Calculated properties

MnCo2In (Fm-3m, #225), in the MnCo2Al lattice; HSE06 (remark: doubtful); shear modulus (VRH average): 83.17 GPa; modulus of elasticity (Hill average): 211.4 GPa; elastic stiffness constant C11: 210.7 GPa; elastic stiffness constant C12: 125.0 GPa; elastic stiffness constant C44: 129.4 GPa; ν_VRH: 0.271
MgIrNiGa (F-43m, #216); PET-OMat-S (machine-learned potential); shear modulus (VRH average): 37.75 GPa; modulus of elasticity (Hill average): 104.5 GPa; elastic stiffness constant C11: 162.0 GPa; elastic stiffness constant C12: 145.2 GPa; elastic stiffness constant C44: 89.61 GPa; ν_VRH: 0.385
CsVCl6 (F-43m, #216); PET-OMat-S (machine-learned potential); shear modulus (VRH average): 1.28 GPa; modulus of elasticity (Hill average): 3.52 GPa; elastic stiffness constant C11: 5.71 GPa; elastic stiffness constant C12: 4.13 GPa; elastic stiffness constant C44: 1.77 GPa; ν_VRH: 0.374
TaPt2Al5 (I4/mmm, #139); EAM (force field) (remark: doubtful: it relaxed to a cell whose proportions differ from the given one's by over 8%); shear modulus (VRH average): 27.35 GPa; modulus of elasticity (Hill average): 76.09 GPa; elastic stiffness constant C11: 181.0 GPa; elastic stiffness constant C12: 163.3 GPa; elastic stiffness constant C13: 114.1 GPa; elastic stiffness constant C33: 99.72 GPa
Lu2Ir5B4 (Fmmm, #69); PET-OMat-S (machine-learned potential); shear modulus (VRH average): 113.3 GPa; modulus of elasticity (Hill average): 290.3 GPa; ν_VRH: 0.281; polycrystalline longitudinal sound velocity: 4.984 km s⁻¹; polycrystalline transverse sound velocity: 2.751 km s⁻¹; Θ_D (elastic): 381.9 K
Hf2ZrCo9 (R-3m, #166); PET-OMat-S (machine-learned potential); shear modulus (VRH average): 75.47 GPa; modulus of elasticity (Hill average): 196.4 GPa; elastic stiffness constant C11: 270.6 GPa; elastic stiffness constant C12: 122.2 GPa; elastic stiffness constant C13: 101.4 GPa; elastic stiffness constant C33: 288.4 GPa
FeNi3Ag (Cmcm, #63); EAM (force field); shear modulus (VRH average): 34.35 GPa; modulus of elasticity (Hill average): 94.09 GPa; ν_VRH: 0.370; polycrystalline longitudinal sound velocity: 4.311 km s⁻¹; polycrystalline transverse sound velocity: 1.960 km s⁻¹; Θ_D (elastic): 282.6 K
V4Re3 (R-3m); MACE-MPA-0 (machine-learned potential); shear modulus (VRH average): 131.0 GPa; modulus of elasticity (Hill average): 347.5 GPa; elastic stiffness constant C11: 496.2 GPa; elastic stiffness constant C12: 242.8 GPa; elastic stiffness constant C13: 257.9 GPa; elastic stiffness constant C33: 493.6 GPa